First-principles data

thermal (plasma-free) ALD of Ir on Ir(211), Ir(acac)(CO)₂ + H₂ chemistry, doses: 10 Pa for 2 s then 100 Pa for 10 s, with 5 s purges, acac: acetylacetonate / a mean-field microkinetic model on RPBE//rev-vdW-DF2 (worse than guessing on published processes) (remark: this model missed its lab check; every site acts as a step edge in the model; the precursor already loosens a ligand as it lands; the model has no sink for the precursor's carbon, so any that stays limits growth; self-limited growth) / net Ir loading per cycle at T = 100 °C 0.30 atoms/nm² / net Ir loading per cycle at T = 200 °C 3.7 atoms/nm² / net Ir loading per cycle at T = 300 °C 4.4 atoms/nm² / net Ir loading per cycle at T = 400 °C 4.2 atoms/nm²